First-principles data

When the reaction P (adatom) + Si (top layer) → P (top layer) + Si (adatom) (an adatom's exchange into the top layer) on 2×1-reconstructed clean Si(001) surface at +3.0% biaxial in-plane strain (2.51 nm² cell) is calculated with transition-state theory on HSE06-D3(BJ)//r2SCAN+rVV10 (remark: not checked against measurements; a bare dimer is flat rather than buckled in some state; a structure isn't fully relaxed; its electronic state is in doubt; on this stretched face a flat dimer may be lower), the log10(k/s⁻¹) at 400 °C is 5.4, the log10(k/s⁻¹) at 600 °C is 7.2, the log10(k/s⁻¹) at 800 °C is 8.4 and the log10(k/s⁻¹) at 1000 °C is 9.1.